First-principles data

* Pb2Hg2ZnTe5 in I-4m2: AM05 hole mass (harmonic mean over directions) 0.506 m_e
* Ag2CO3 in P21/m, +1.5% uniaxial strain along [100]: DFT-PBEsol (remark: doubtful) hole mass (harmonic mean over directions) 1.070 m_e
* K2HgSiSe4 in I-42m, no. 121: HLE16 hole mass (harmonic mean over directions) 1.835 m_e
* Sc2InGaO6 in R3, +1.5% uniaxial strain along [11-20]: DFT-PBEsol (remark: doubtful) hole mass (harmonic mean over directions) 1.856 m_e
* barium silver hafnium selenide BaAg2HfSe4 in I222, no. 23: DFT-PBEsol hole mass (harmonic mean over directions) 0.276 m_e, shear modulus (Hill average) 9.02 GPa, Young's modulus (Hill average) 24.96 GPa, Poisson's ratio (Hill average) 0.384, longitudinal speed of sound in a polycrystal 2.704 km/s
* TiPt2S2Se4 in Cm, on the lattice of ZrPt2S2Se4: rev-vdW-DF2 hole mass (harmonic mean over directions) 0.643 m_e
* magnesium vanadium oxide Mg2VO3 in Immm, no. 71: DFT (r2SCAN) (remark: doubtful) hole mass (harmonic mean over directions) 3.189 m_e
* C6H8B2O4 in P-1, no. 2, +2.4% (010) biaxial strain, out-of-plane dimension fixed: DFT (LDA) (remark: doubtful) hole mass (harmonic mean over directions) 1.851 m_e
* Mg2CdSn3O6 in Cm, +2.25% shear strain between [100] and [010]: rev-vdW-DF2 (remark: doubtful) hole mass (harmonic mean over directions) 0.834 m_e
* C2P2O6Te2 in C2/c, at 6 GPa: HLE17 hole mass (harmonic mean over directions) 0.514 m_e
* strontium hafnium tin oxide Sr3HfSnO7 in I4mm, no. 107: DFT-PBEsol hole mass (harmonic mean over directions) 1.328 m_e
* indium scandium nitride In3Sc2N5 in C2/m, no. 12, uniaxial strain ∥ [001]: +3%, transverse dimensions constant: AK13 hole mass (harmonic mean over directions) 0.542 m_e
* Sr2CuO2I in R-3m, no. 166: DFT (r2SCAN) (remark: doubtful) hole mass (harmonic mean over directions) 9.333 m_e
* indium gallium aluminum antimonide In2Ga2Al3Sb7 in R3m, no. 160: DFT (r2SCAN) (remark: doubtful: the gap is so narrow that the bands may be inverted) hole mass (harmonic mean over directions) 0.085 m_e
* Ge4SeTe3 in Pm, no. 6, uniaxial strain ∥ [100]: +1.6%, transverse dimensions constant: rev-vdW-DF2 hole mass (harmonic mean over directions) 0.174 m_e, energy relative to the unstrained cell 1.109 meV/atom, uniaxial stress, positive in tension 0.877 GPa
* strontium lead telluride SrPb5Te6 in C2/m, no. 12: DFT-PBEsol hole mass (harmonic mean over directions) 0.193 m_e
* Ba2BiI in R-3m: WC hole mass (harmonic mean over directions) 0.491 m_e
* NaMg2AlSeS3 in Cm, no. 8, +2% isotropic strain within the (010) plane: mTASK (remark: doubtful) hole mass (harmonic mean over directions) 2.469 m_e
* AlB3N4 in Amm2, no. 38: DFT (LDA) (remark: doubtful) hole mass (harmonic mean over directions) 1.119 m_e
* strontium hafnium sulfide Sr3Hf2S7 in I4/mmm, no. 139: SCAN+rVV10 hole mass (harmonic mean over directions) 0.732 m_e
* HfSSe in P63mc: SCAN hole mass (harmonic mean over directions) 0.331 m_e
* C6H2F4O2 in P21/c, no. 14, at p = 1 GPa: r2SCAN+rVV10 (remark: doubtful) hole mass (harmonic mean over directions) 6.556 m_e
* C10H8N2 in P21/c, no. 14, at p = 3 GPa: DFT (LDA) hole mass (harmonic mean over directions) 2.716 m_e
* Ga2Al2B3N7 in Imm2: TASK hole mass (harmonic mean over directions) 0.839 m_e